Simulation summary

Ti4Ir3 (P-1), (001)-oriented surface, thickness t = 11.7 Å | r2SCAN | DOS within ~0.2 eV of EF: 0.820 states/eV per atom
Sc2TiZn6 (P6/mmm) | PBEsol | DOS within ~0.2 eV of EF: 0.735 states/eV per atom | spin polarization near the Fermi level: -9.01 % | GH: 65.42 GPa | Hill Young's modulus EH: 160.0 GPa | elastic stiffness constant C11: 214.3 GPa | elastic stiffness constant C12: 52.86 GPa
Mg3La4Ge (P4/mmm), (110)-oriented surface, thickness t = 8.3 Å | HSE12s | DOS within ~0.2 eV of EF: 0.830 states/eV per atom
TaW4Ir5 (P4/mmm) | optB88-vdW | DOS within ~0.2 eV of EF: 0.541 states/eV per atom
Ti3InAl2 (P4/mmm) | r2SCAN | DOS within ~0.2 eV of EF: 0.754 states/eV per atom
NiPtBi2 (P-3m1), (11-20) surface, 6.4 Å film | r2SCAN+rVV10 (remark: doubtful) | DOS within ~0.2 eV of EF: 0.602 states/eV per atom
Au4Al (I4/m), (101)-oriented surface, thickness t = 11.6 Å | r2SCAN | DOS within ~0.2 eV of EF: 0.290 states/eV per atom
Ce2Pd2Pb (P4/mbm), (100)-oriented surface, thickness t = 7.8 Å | PBEsol | DOS within ~0.2 eV of EF: 4.457 states/eV per atom
Co2PtNi3 (Amm2), (010) surface, 7.7 Å film | optPBE-vdW | DOS within ~0.2 eV of EF: 1.342 states/eV per atom | spin polarization near the Fermi level: -80.69 % | largest local magnetic moment (spin contribution): 1.951 Bohr magnetons
ScCuGe (P-62m), (10-10)-oriented surface, thickness t = 5.6 Å | r2SCAN | DOS within ~0.2 eV of EF: 0.394 states/eV per atom
Sc2ZrCoCu2Al3 (Amm2), (010)-oriented surface, thickness t = 11.3 Å | HSE06 | DOS within ~0.2 eV of EF: 0.496 states/eV per atom
TiWSi (Pnma), (001)-oriented surface, thickness t = 8.0 Å | TM | DOS within ~0.2 eV of EF: 0.590 states/eV per atom
BaBi5 (Immm), (100) surface, 7.6 Å film | r2SCAN+SOC | DOS within ~0.2 eV of EF: 0.567 states/eV per atom
CaIr2B2, (010) film, about 9 Å thick | r2SCAN | DOS within ~0.2 eV of EF: 0.366 states/eV per atom
TiRu3Al2, (010)-cut slab, ~13 Å thick ({110} of the parent cubic lattice), outermost Al replaced by Ag | HSE06 | DOS within ~0.2 eV of EF: 0.494 states/eV per atom
Mg2Pd3Zn4 (C2/m) | EV93 | DOS within ~0.2 eV of EF: 0.294 states/eV per atom